ωB97X-D3(BJ) predicts that gaseous MoCl3(NEt2)⁺ (doublet, cation of: trichloro(diethylamido)molybdenum) has a zero-point energy of 3.940 eV.

LAK with a full core hole on r2SCAN geometries gives an O atom (of a hydroxyl; neighbours In at 2.13 Å (which has 6 O), In at 2.27 Å (6 O), In at 2.30 Å (6 O); H at 1.003 Å; 1.0 Å from the defect) at interstitial H (charge +1; as a hydroxyl; nearest metals In at 2.5 Å, In at 2.7 Å, In at 2.7 Å, In at 2.9 Å and In at 3.0 Å) in amorphous In-Ga oxide (In:Ga = 3:1) (remark: such values missed their lab check; a learned potential made the glass; includes a lasting rearrangement of the glass) an O K-edge XAS onset shift vs. the same atom in the defect-free structure of 2.25 eV and an O K-edge XAS spectral centroid relative to that of the same atom in the absence of the defect of 1.22 eV.